Computed values

Calculations on the reaction C4H9S* → C4H9* + S* at a full inhibitor layer of butanethiol (bound by BuSH → C4H9S* + ½ H2; 5.0 per nm²) on 0.50 ML O/Mo(110) in the (2×1) phase (3-fold hollow sites) (lateral cell area: 1.82 nm²) with r2SCAN+rVV10 yield a d_TS(S–C) of the bond cleaved in the reaction of 2.51 angstrom and a lower limit of the transition-state imaginary frequency of 163 cm-1.
Calculations on the reaction C2H5S* → C2H5* + S* at a full inhibitor layer of diethyl disulfide (bound by Et2S2 → 2 C2H5S*; 2.7 per nm²) on bare W(110) (1.48 nm² cell) with r2SCAN+rVV10 yield a d_TS(S–C) of the bond cleaved in the reaction of 2.22 angstrom, a lower limit of the transition-state imaginary frequency of 331 cm-1 and a ΔZPE‡ of -0.08 eV.
Calculations on the reaction C4H9S* → C4H9* + S* at a full inhibitor layer of butanethiol (bound by BuSH → C4H9S* + H*; 3.6 per nm²) on bare CoSi2(111), ending in a Si-Co-Si trilayer (1.10 nm² cell) with r2SCAN+rVV10 yield a d_TS(S–C) of the bond cleaved in the reaction of 2.55 angstrom, a lower limit of the transition-state imaginary frequency of 398 cm-1 and a ΔZPE‡ of -0.08 eV.